Simulation summary

Within optB88-vdW//rev-vdW-DF2, CH3OH adsorbed on Mo(321) precovered with 1.2 PhEt per nm² (1.67 nm² cell, PhEt: ethylbenzene) (remark: the same calculation in rev-vdW-DF2 missed its lab check on clean surfaces; the clean surface's cell may differ in width) is found to have a coverage-induced change in adsorption energy from the clean surface (positive if weaker) of 0.09 eV.
SiH3CH3 adsorbed on the mixed cobalt/silicon-terminated (100) face of CoSi already covered with 4.3 PF3 species per square nanometer (1.17 nm² surface supercell) was studied in rev-vdW-DF2 (remark: this method missed its lab check on clean surfaces; it may split as it lands), where its coverage-induced change in adsorption energy from the clean surface (positive if weaker) equals 0.10 eV.
Within r2SCAN+rVV10//rev-vdW-DF2, SiH2Cl2 adsorbed on Br-precovered (7.4 nm⁻²) Si-terminated Mo3Si(110) (1.35 nm² surface supercell) (remark: the same calculation in rev-vdW-DF2 missed its lab check on clean surfaces; an adsorbed state may be short-lived; it binds differently on the clean surface) is found to have a coverage-induced change in adsorption energy from the clean surface (positive if weaker) of 1.33 eV.
CH3O on Ir(211) at an initial Cp coverage of 1.6 nm⁻² (1.82 nm² surface supercell) was studied in optB88-vdW//rev-vdW-DF2 (remark: the same calculation in rev-vdW-DF2 missed its lab check on clean surfaces; the clean surface's cell may differ in width), where its coverage-induced change in adsorption energy from the clean surface (positive if weaker) equals 0.11 eV.